1. Hf2SiAs3 in P-4m2: r²SCAN net magnetic moment μ 0.00 μB/atom
2. orthorhombic CdGeSeBr2 in Cmcm: r²SCAN net magnetic moment μ 0.00 μB/atom